Calculated properties

According to RPBE//rev-vdW-DF2, cubic Ni$_{3}$Si (#221) (remark: not checked against measurements) has a free energy of formation at 200 °C from harmonic phonons of -0.436 eV atom⁻¹, a free energy of formation at 300 °C from harmonic phonons of -0.437 eV atom⁻¹ and a free energy of formation at 400 °C from harmonic phonons of -0.438 eV atom⁻¹.

According to rev-vdW-DF2, cubic Pt$_{3}$O$_{4}$ (#223) (remark: not checked against measurements; open d shells are described poorly without a U) has a Δ$_{f}$G at T = 200 °C, harmonic, referenced to Pt(s) + O$_{2}$(g) at p(O$_{2}$) = 1 bar of -0.269 eV atom⁻¹, a Δ$_{f}$G at T = 300 °C, harmonic, referenced to Pt(s) + O$_{2}$(g) at p(O$_{2}$) = 1 bar of -0.216 eV atom⁻¹ and a Δ$_{f}$G at T = 400 °C, harmonic, referenced to Pt(s) + O$_{2}$(g) at p(O$_{2}$) = 1 bar of -0.163 eV atom⁻¹.

According to rev-vdW-DF2, Ni3P (I-4) (remark: not checked against measurements) has a formation free energy at 200 °C with harmonic phonons, referenced to solid Ni and black phosphorus of -0.445 eV atom⁻¹, a formation free energy at 300 °C with harmonic phonons, referenced to solid Ni and black phosphorus of -0.446 eV atom⁻¹ and a formation free energy at 400 °C with harmonic phonons, referenced to solid Ni and black phosphorus of -0.447 eV atom⁻¹.

According to optB88-vdW//rev-vdW-DF2, V5P3 (P63/mcm) (remark: not checked against measurements) has a formation free energy at 200 °C with harmonic phonons, referenced to solid V and black phosphorus of -0.707 eV atom⁻¹, a formation free energy at 300 °C with harmonic phonons, referenced to solid V and black phosphorus of -0.700 eV atom⁻¹ and a formation free energy at 400 °C with harmonic phonons, referenced to solid V and black phosphorus of -0.693 eV atom⁻¹.

At the rev-vdW-DF2 level, monoclinic Ir$_{4}$Si$_{5}$ (#11) (remark: not checked against measurements) shows a free energy of formation at 200 °C from harmonic phonons of -0.625 eV atom⁻¹, a free energy of formation at 300 °C from harmonic phonons of -0.625 eV atom⁻¹ and a free energy of formation at 400 °C from harmonic phonons of -0.624 eV atom⁻¹.

At the r2SCAN+rVV10//rev-vdW-DF2 level, γ-TiH (#131) (remark: not checked against measurements) shows a Δ$_{f}$G at T = 200 °C, harmonic, referenced to Ti(s) + H$_{2}$(g) at p(H$_{2}$) = 1 bar of -0.248 eV atom⁻¹, a Δ$_{f}$G at T = 300 °C, harmonic, referenced to Ti(s) + H$_{2}$(g) at p(H$_{2}$) = 1 bar of -0.211 eV atom⁻¹ and a Δ$_{f}$G at T = 400 °C, harmonic, referenced to Ti(s) + H$_{2}$(g) at p(H$_{2}$) = 1 bar of -0.174 eV atom⁻¹.

According to rev-vdW-DF2, epsilon-ZrH2 (I4/mmm) (remark: not checked against measurements) has a Δ$_{f}$G at T = 200 °C, harmonic, referenced to Zr(s) + H$_{2}$(g) at p(H$_{2}$) = 1 bar of -0.350 eV atom⁻¹, a Δ$_{f}$G at T = 300 °C, harmonic, referenced to Zr(s) + H$_{2}$(g) at p(H$_{2}$) = 1 bar of -0.300 eV atom⁻¹ and a Δ$_{f}$G at T = 400 °C, harmonic, referenced to Zr(s) + H$_{2}$(g) at p(H$_{2}$) = 1 bar of -0.250 eV atom⁻¹.

According to optB88-vdW//rev-vdW-DF2, orthorhombic PtSi (remark: not checked against measurements) has a free energy of formation at 200 °C from harmonic phonons of -0.591 eV atom⁻¹, a free energy of formation at 300 °C from harmonic phonons of -0.593 eV atom⁻¹ and a free energy of formation at 400 °C from harmonic phonons of -0.595 eV atom⁻¹.

At the rev-vdW-DF2 level, monoclinic MoO$_{2}$Cl$_{2}$ (#9) (remark: not checked against measurements; has imaginary modes) shows a formation free energy at 200 °C, harmonic approximation, from elemental solid Mo plus O$_{2}$ and Cl$_{2}$ gases at 1 and 1 bar respectively of -1.267 eV atom⁻¹, a formation free energy at 300 °C, harmonic approximation, from elemental solid Mo plus O$_{2}$ and Cl$_{2}$ gases at 1 and 1 bar respectively of -1.202 eV atom⁻¹ and a formation free energy at 400 °C, harmonic approximation, from elemental solid Mo plus O$_{2}$ and Cl$_{2}$ gases at 1 and 1 bar respectively of -1.139 eV atom⁻¹.

According to RPBE//rev-vdW-DF2, AlB2-type ZrB$_{2}$ (remark: not checked against measurements) has a free energy of formation at 200 °C from harmonic phonons of -0.984 eV atom⁻¹, a free energy of formation at 300 °C from harmonic phonons of -0.980 eV atom⁻¹ and a free energy of formation at 400 °C from harmonic phonons of -0.976 eV atom⁻¹.

According to RPBE//rev-vdW-DF2, hexagonal Ni$_{3}$N (#182) (remark: not checked against measurements) has a Δ$_{f}$G at T = 200 °C, harmonic, referenced to Ni(s) + N$_{2}$(g) at p(N$_{2}$) = 1 bar of 0.226 eV atom⁻¹, a Δ$_{f}$G at T = 300 °C, harmonic, referenced to Ni(s) + N$_{2}$(g) at p(N$_{2}$) = 1 bar of 0.246 eV atom⁻¹ and a Δ$_{f}$G at T = 400 °C, harmonic, referenced to Ni(s) + N$_{2}$(g) at p(N$_{2}$) = 1 bar of 0.266 eV atom⁻¹.

At the rev-vdW-DF2 level, monoclinic CoP$_{2}$ (#14) (remark: not checked against measurements) shows a formation free energy at 200 °C with harmonic phonons, referenced to solid Co and black phosphorus of -0.552 eV atom⁻¹, a formation free energy at 300 °C with harmonic phonons, referenced to solid Co and black phosphorus of -0.545 eV atom⁻¹ and a formation free energy at 400 °C with harmonic phonons, referenced to solid Co and black phosphorus of -0.538 eV atom⁻¹.

At the r2SCAN+rVV10//rev-vdW-DF2 level, hexagonal Sc$_{7}$P$_{3}$ (#186) (remark: not checked against measurements; counts from a magnetic state of an element, which rev-vdW-DF2 finds nonmagnetic) shows a formation free energy at 200 °C with harmonic phonons, referenced to solid Sc and black phosphorus of -1.079 eV atom⁻¹, a formation free energy at 300 °C with harmonic phonons, referenced to solid Sc and black phosphorus of -1.077 eV atom⁻¹ and a formation free energy at 400 °C with harmonic phonons, referenced to solid Sc and black phosphorus of -1.075 eV atom⁻¹.

At the optB88-vdW//rev-vdW-DF2 level, cubic Laves phase HfZn$_{2}$ (remark: not checked against measurements) shows a free energy of formation at 200 °C from harmonic phonons of -0.179 eV atom⁻¹, a free energy of formation at 300 °C from harmonic phonons of -0.174 eV atom⁻¹ and a free energy of formation at 400 °C from harmonic phonons of -0.170 eV atom⁻¹.

According to RPBE//rev-vdW-DF2, orthorhombic Zr$_{3}$N$_{4}$ (#62) (remark: not checked against measurements) has a Δ$_{f}$G at T = 200 °C, harmonic, referenced to Zr(s) + N$_{2}$(g) at p(N$_{2}$) = 1 bar of -1.101 eV atom⁻¹, a Δ$_{f}$G at T = 300 °C, harmonic, referenced to Zr(s) + N$_{2}$(g) at p(N$_{2}$) = 1 bar of -1.048 eV atom⁻¹ and a Δ$_{f}$G at T = 400 °C, harmonic, referenced to Zr(s) + N$_{2}$(g) at p(N$_{2}$) = 1 bar of -0.995 eV atom⁻¹.

According to r2SCAN+rVV10//rev-vdW-DF2, skutterudite CoP$_{3}$ (remark: not checked against measurements) has a formation free energy at 200 °C with harmonic phonons, referenced to solid Co and black phosphorus of -0.496 eV atom⁻¹, a formation free energy at 300 °C with harmonic phonons, referenced to solid Co and black phosphorus of -0.488 eV atom⁻¹ and a formation free energy at 400 °C with harmonic phonons, referenced to solid Co and black phosphorus of -0.481 eV atom⁻¹.